## Pd2Si in P-62m, Fe2P-type structure
DFT (r2SCAN) results
Bader charge of Pd (on the site beside 4 Si and 6 Pd): -0.56 e
Bader charge of Si (on the site beside 9 Pd, the lower of its 2 distinct values): 0.79 e
Bader charge of Si (on the site beside 9 Pd, the higher of its 2 distinct values): 0.90 e
Bader charge of Pd (on the site beside 5 Si and 6 Pd): -0.26 e

## bare Pd(111), surface Pd atom (bonded to 9 Pd, and to Cl of the adsorbate; level with the adsorbate-free surface's top heavy atom; one of 6 alike) beside reacted Si2Cl6 (split into Cl3Si (on Pd), 2 × Cl (on Pd) and ClSi (on Pd)), coverage 0.95 per nm²
r²SCAN on r²SCAN+rVV10 geometries results
remark: other products may be lower
Bader charge of Pd (ground state): 0.08 e
Bader charge of Pd (with the core hole, counting its charge): 0.25 e
range of the initial-state Pd 3d5/2 shifts over the like atoms (highest less lowest): 0.22 eV

## osmium (Os) in P63/mmc, hexagonal, Pd on a lattice site
DFT (r2SCAN) results
Bader charge of Pd: -0.18 e
magnetic moment of Pd: 0 μB
relaxation volume: 0.6 Å³
shortest Pd-Os distance: 2.70 Å

## MoN in Pnma, Pd migration by the interstitial mechanism, axes b < c < a
DFT (r2SCAN) results
Bader charge of Pd (in the lowest state): -0.71 e
magnetic moment of Pd (in the lowest state): 0 μB
relaxation volume (in the lowest state): 22.7 Å³
shortest Pd-Mo distance (in the lowest state): 2.40 Å
shortest Pd-N distance (in the lowest state): 2.68 Å